First-principles data

Within r²SCAN molecular dynamics, the oxygen recoil atom in HfO2 (monoclinic baddeleyite, a < b < c, β = 99°, PKA coordinated by 3 Hf, 192-atom supercell at 0 K, recoil direction about 3° from [100] and 34° from the direction to a bonded neighbor, impact parameter 1.1 Å to the O atom 2.8 Å ahead) is found to have a maximum kinetic energy of any atom other than the PKA at a recoil energy of 11.9 eV of 1.6 eV, a maximum kinetic energy of any atom other than the PKA at a recoil energy of 14.3 eV of 1.7 eV, a maximum kinetic energy of any atom other than the PKA at a recoil energy of 17.2 eV of 1.6 eV, a maximum kinetic energy of any atom other than the PKA at a recoil energy of 20.6 eV of 1.6 eV, a maximum kinetic energy of any atom other than the PKA at a recoil energy of 24.8 eV of 3.3 eV and a maximum kinetic energy of any atom other than the PKA at a recoil energy of 27.1 eV of 4.0 eV. A recoiling Sb atom in AlSb (F-43m) (bonded to 4 Al, 144-atom cell at 0 K, kicked about 3° off [-1-1-1], 3° from pointing at a bonded neighbour, on a line that passes 0.1 Å from the Al atom 2.7 Å ahead) was studied in r²SCAN molecular dynamics, where its maximum kinetic energy of any atom other than the PKA at a recoil energy of 6.91 eV equals 2.7 eV, its maximum kinetic energy of any atom other than the PKA at a recoil energy of 8.29 eV equals 3.4 eV, its maximum kinetic energy of any atom other than the PKA at a recoil energy of 9.09 eV equals 3.8 eV, its maximum kinetic energy of any atom other than the PKA at a recoil energy of 9.95 eV equals 4.2 eV, its maximum kinetic energy of any atom other than the PKA at a recoil energy of 10.9 eV equals 4.7 eV and its maximum kinetic energy of any atom other than the PKA at a recoil energy of 11.9 eV equals 5.2 eV.